According to r2SCAN, PbZn4S4Te in R3m has a V/N of 23.8 Å³/atom.

According to TPSS, rock-salt zirconium mononitride (+3% [111] uniaxial strain, lateral dimensions fixed) has an electronic density of states near the Fermi level (within about 0.2 eV) of 0.340 states/eV per atom and a mean Fermi velocity ⟨vF⟩ of 9.734 10⁵ m/s.